First-principles data

According to DFT-r2SCAN, Cu3TaTeS3 [R3m, rhombohedral] (remark: signs depend on the cell's orientation) has a d33 (SHG) of 13.2 pm/V, a d31 (SHG) of -12.2 pm/V and a d22 (SHG) of -1.21 pm/V. According to DFT-r2SCAN, Al2SnO4 [Ama2, orthorhombic] (600 K) has a lattice thermal conductivity κL of 2.8 W/m-K, an isotopically pure lattice thermal conductivity of 2.8 W/m-K, a phonon thermal conductivity for a grain size of 100 nm of 2.3 W/m-K, a phonon thermal diffusivity Dph of 1.0 mm²/s, an isochoric volumetric heat capacity of 2.64 MJ/(m³ K) and a mode-heat-capacity-weighted average anharmonic linewidth as a percentage of frequency of 3.5. At the DFT-r2SCAN level, Cu2ZnSiTe2S2 [Fmm2, orthorhombic] (300 K) shows an intragranular κ_lat along the a axis (grain size 100 nm) of 2.9 W/m-K, a lattice thermal conductivity along the b axis within a single 100 nm grain of 2.6 W/m-K and a c-axis lattice thermal conductivity of a single 100 nm grain of 1.8 W/m-K. According to DFT-r2SCAN, Li2ZnGeO4 (lithium zinc germanate) [Pmn21, orthorhombic] has a computed Eg (nonpolar reference) of 2.53 eV.